Calculated properties

According to r2SCAN+D3(BJ)+SOC, C2H3AuClN (#11) (at 1.5 gigapascals) has an average volume per atom of 12 Å³/atom. At the PBEsol level, Au4Ge3La (#123) shows an average volume per atom of 20 Å³/atom. At the PBEsol level, HfS7SeSn3 (#160) shows an average volume per atom of 23 Å³/atom. At the PBEsol level, Bi3Co2La9Ni (#164) shows an average volume per atom of 29 Å³/atom. At the r2SCAN level, Ge2PtZr (#129) (at 8 gigapascals) shows an average volume per atom of 16 Å³/atom. According to PET-OMAD-S+D3(BJ) (machine-learned potential), GaGeS3 (#162) has an average volume per atom of 19 Å³/atom. At the PBEsol level, MgSi2SrZn (#129) shows an average volume per atom of 20 Å³/atom. According to MACE-MPA-0 (machine-learned potential), Au2CdGa2La (#164) has an average volume per atom of 22 Å³/atom. According to r2SCAN, Fe5Si (P-62m) (-0.5% biaxial strain in the (0001) plane) (remark: doubtful) has an average volume per atom of 12 Å³/atom. At the PBEsol level, CGeSi6 (#38) (uniaxial strain ε = +1.5% along [001]) shows an average volume per atom of 18 Å³/atom. According to MACE-MPA-0 (machine-learned potential), NiGaSi2O6 (R3) (R3 order with 23% unlike pairs) has an average volume per atom of 11 Å³/atom. According to r2SCAN, GaMn4Nb4Ni4Zn3 (#215) has an average volume per atom of 13 Å³/atom.